orthorhombic ZrSi2 [Cmcm, No. 63], C49 structure, axes c < a < b, in tension along [010], other stresses relaxed
functional: r²SCAN
elastic strain energy per atom under a tensile strain of 15%: 147.7 meV atom⁻¹
elastic strain energy per atom under a tensile strain of 17.5%: 191.9 meV atom⁻¹
elastic strain energy per atom under a tensile strain of 20%: 237.7 meV atom⁻¹
elastic strain energy per atom under a tensile strain of 22.5%: 282.7 meV atom⁻¹

α-quartz SiO2(10-10) with 7.6 vicinal silanols per nm², C atom (bonded to 3 H and In; one of 3 alike) of intact adsorbed InMe3, coverage 0.76 per nm²
functional: r2SCAN on r2SCAN+rVV10 geometries
atoms-in-molecules (AIM) charge on C in the ground state: -0.37 e
C Bader charge (core-hole state, incl. hole charge): -1.21 e
adsorbate Bader electron gain in the core-hole state (overstates charge transfer): 0.07
range of initial-state C 1s core-level shifts among like atoms (max − min): 0.35 eV

KNbO3(001) thin-film capacitor (polar tetragonal P4mm phase) with Ir-terminated IrAl(001) electrodes at zero bias (short circuit), 16 cation planes thick, ending in NbO2 below and KO above, CsCl-type IrAl strained to fit the film, abrupt single-domain model, polarized toward the top interface, reached by spontaneous reversal from the opposite polarity
functional: r2SCAN+rVV10
remark: not checked against measurements; the electrode is strained by up to 6.1%; sensitive to the k-mesh; carriers spilled into the film in r2SCAN+rVV10, so barriers and fields reflect a pinned band edge, not the interface
out-of-plane E-field in the film (negative if depolarizing): -1.4 MV/cm

non-passivated (11-20) surface of 4H-SiC, In atom (in CH3In; bonded to C, and to C and Si of the surface) of reacted InMe3 (split into CH3In (on C and Si), CH3 (on Si) and CH3 (on C)), adsorbed at a surface density of 0.93 × 10¹⁴ per cm²
functional: r2SCAN ΔSCF on r2SCAN+rVV10 geometries
remark: not checked against measurements; other products may be lower
ΔCEBE(In 3d5/2) relative to In bonded to 3 C in gas-phase InMe3: -0.99 eV
initial-state effect on the In 3d5/2 BE shift, referenced to In with 3 C neighbours in gas-phase trimethylindium: 1.14 eV
final-state part of the In 3d5/2 CLS vs. In bonded to 3 C in gas-phase trimethylindium: -2.13 eV

initially unpassivated molybdenum (100) surface with bromine adsorbed to an areal density of 2.5 atoms/nm², surface unit cell of 0.79 nm²
functional: r2SCAN+rVV10
remark: from a provisional projection; r2SCAN+rVV10's magnetism here may be an artefact
avg. ICOHP (Mo–Mo back bonds, intact), before modification, surface Mo binding 1 added Br: -2.18 eV
mean ICOHP per intact Mo–Mo back bond in the modified surface, surface Mo carrying 1 added Br: -1.91 eV

diamond cubic Si [Fd-3m], Au on Si's site next to interstitial vanadium (V, which isn't a vacancy), charge 0, spin 1, about C3v symmetry, nucleus: Si with 3 Si at 2.34 to 2.41 Å, 1 Au at 2.44 Å and 1 V at 2.74 Å, 2.74 Å from the atom with the most spin, mean of 3 alike
functional: r2SCAN on HSE06 geometries
remark: the isotropic part lacks core polarization
isotropic hyperfine interaction with the ²⁹Si nucleus: 28.5 MHz
²⁹Si anisotropic HFCC A_aniso (A∥ = A_iso + 2A_aniso): 3.92 MHz

amorphous phase of In-Ga-Zn-O with 1:1:2 cation stoichiometry, Ga atom (with a share of the trapped electrons; neighbours O at 1.88, 1.91 and 1.92 Å; nearest metal Zn at 2.58 Å; 1.63 Å from the defect) at an O vacancy with one H 2.2 Å away (charge -1; as H on metal; the missing O was bonded to 2 Ga and 1 Zn; the metals nearest to the vacant site are Ga at 1.6 Å, Zn at 1.7 Å, Ga at 2.7 Å, Zn at 3.1 Å and Zn at 3.2 Å)
functional: LAK on r2SCAN geometries
remark: such values missed their lab check; a learned potential made the glass; metals trap two of the electrons, and in HSE06 such forms are almost never as stable as charge +1; includes a lasting rearrangement of the glass
C_Q (e²qQ/h) of ⁷¹Ga: -21.1 MHz
EFG asymmetry parameter η: 0.50

bare CoSi2(111), ending in a Si-Co-Si trilayer, P atom (bonded to 3 Cl, and to Co of the surface) of intact adsorbed PCl3, coverage 0.91 per nm²
functional: r2SCAN ΔSCF on r2SCAN+rVV10 geometries
remark: its lab check passed, but had no case like this; at best metastable, as a reacted form is lower
EB(P 2p3/2) (EF = 0, calibrated to one experimental line): 132.28 eV